Mo_Ti substitutional defect at the (131) twin boundary in C54-type TiSi₂, one solute atom per 0.73 nm², substituted for Ti lying 0.4 Å from the boundary plane, a and c taken as the shortest and longest axes | r2SCAN meta-GGA (remark: not checked against measurements) | segregation energy from a substitutional site in bulk TiSi2 (negative if bound) 0.07 eV